Simulation summary

triclinic ordered Ag2GaBSe0.125S3.875 (P1) was studied in r²SCANh, where its enthalpy of formation equals -0.5 eV/atom. Within r²SCAN, orthorhombic AlO4Ta (Pbcn) is found to have an enthalpy of formation of -3.2 eV/atom. orthorhombic ordered Ta0.5Nb0.5O2 (Cmmm) was studied in r²SCAN, where its enthalpy of formation equals -2.8 eV/atom. orthorhombic CrO3Pr (Pnma) was studied in r²SCAN+rVV10, where its enthalpy of formation equals -3.2 eV/atom.